Simulation summary

We ran DFT-r2SCAN on BaIn2Ge2 [Pnma] and found that its electrons per atom (filled shells, Ge 4s) is 1.4, its band centre from the Fermi level (filled shells, Ge 4s) is -8.70 eV, its electrons per atom (filled shells, Ge 4p) is 3.2 and its band centre from the Fermi level (filled shells, Ge 4p) is -2.81 eV.
We ran DFT-r2SCAN on K4Cm2(CO3)3F4 [C2, No. 5] and found that its electrons per atom (filled shells, C 2p) is 1.4, its band centre from the valence band top (filled shells, C 2p) is -6.23 eV, its electrons per atom (filled shells, O 2p) is 4.7, its band centre from the valence band top (filled shells, O 2p) is -3.42 eV, its electrons per atom (filled shells, F 2p) is 5.6 and its band centre from the valence band top (filled shells, F 2p) is -3.48 eV.
When MnFe2Ti3(PO4)6 [P1, No. 1] is calculated with r²SCAN+U, the electrons per atom (filled shells, P 3p) is 1.0, the band centre from the valence band top (filled shells, P 3p) is -7.13 eV, the electrons per atom (filled shells, O 2p) is 5.0 and the band centre from the valence band top (filled shells, O 2p) is -4.91 eV.
We ran DFT-r2SCAN on Ba3Pd7Ga2 [R-3m, No. 166] and found that its electrons per atom (filled shells, Ba 5p) is 5.9, its band centre from the Fermi level (filled shells, Ba 5p) is -13.86 eV, its electrons per atom (filled shells, Pd 4d) is 9.5, its band centre from the Fermi level (filled shells, Pd 4d) is -2.95 eV, its electrons per atom (filled shells, Ga 4s) is 1.3 and its band centre from the Fermi level (filled shells, Ga 4s) is -6.76 eV.
We ran r²SCAN+rVV10 on SiBr2 [C2/c, No. 15] and found that its electrons per atom (filled shells, Si 3p) is 2.4, its electrons per atom (filled shells, Br 4p) is 5.3 and its band centre from the valence band top (filled shells, Br 4p) is -2.39 eV.
We ran DFT-r2SCAN on RbAlH2 [Pnma] and found that its electrons per atom (filled shells, Rb 4p) is 6.0, its band centre from the valence band top (filled shells, Rb 4p) is -12.42 eV, its electrons per atom (filled shells, Al 3p) is 2.3, its band centre from the valence band top (filled shells, Al 3p) is -2.63 eV, its electrons per atom (filled shells, H 1s) is 1.2 and its band centre from the valence band top (filled shells, H 1s) is -4.30 eV.
When CoRh2Al4 [P4/mmm, No. 123] is calculated with DFT-r2SCAN, the electrons per atom (filled shells, Co 3d) is 8.0, the band centre from the Fermi level (filled shells, Co 3d) is -2.08 eV, the electrons per atom (filled shells, Rh 4d) is 8.6, the band centre from the Fermi level (filled shells, Rh 4d) is -3.31 eV, the electrons per atom (filled shells, Al 3p) is 2.1 and the band centre from the Fermi level (filled shells, Al 3p) is -4.07 eV.
We ran DFT-r2SCAN on YPdGa2Al [I-4m2, No. 119] and found that its electrons per atom (filled shells, Ga 4p) is 2.4, its band centre from the Fermi level (filled shells, Ga 4p) is -2.92 eV, its electrons per atom (filled shells, Al 3p) is 2.1 and its band centre from the Fermi level (filled shells, Al 3p) is -3.66 eV.
We ran DFT-r2SCAN on Ti2PdZn3 [Cmmm] and found that its electrons per atom (filled shells, Ti 3d) is 3.2, its band centre from the Fermi level (filled shells, Ti 3d) is -1.64 eV, its electrons per atom (filled shells, Pd 4d) is 9.5, its band centre from the Fermi level (filled shells, Pd 4d) is -3.47 eV, its electrons per atom (filled shells, Zn 3d) is 9.9 and its band centre from the Fermi level (filled shells, Zn 3d) is -7.44 eV.
We ran DFT-r2SCAN on TaNbRhPt [Pmmm, No. 47] and found that its electrons per atom (filled shells, Pt 5d) is 8.8 and its band centre from the Fermi level (filled shells, Pt 5d) is -4.25 eV.
When WRhPt6 [I4/mmm, No. 139] is calculated with DFT-r2SCAN, the electrons per atom (filled shells, W 5d) is 4.7, the band centre from the Fermi level (filled shells, W 5d) is -4.25 eV, the electrons per atom (filled shells, Rh 4d) is 8.2, the band centre from the Fermi level (filled shells, Rh 4d) is -3.46 eV, the electrons per atom (filled shells, Pt 5d) is 8.9 and the band centre from the Fermi level (filled shells, Pt 5d) is -3.75 eV.
When C13HF9N2 [P-1, No. 2] is calculated with r²SCAN+rVV10, the electrons per atom (filled shells, C 2p) is 2.3, the band centre from the valence band top (filled shells, C 2p) is -5.99 eV, the electrons per atom (filled shells, H 1s) is 0.4, the band centre from the valence band top (filled shells, H 1s) is -8.49 eV, the electrons per atom (filled shells, N 2p) is 3.3 and the band centre from the valence band top (filled shells, N 2p) is -5.29 eV.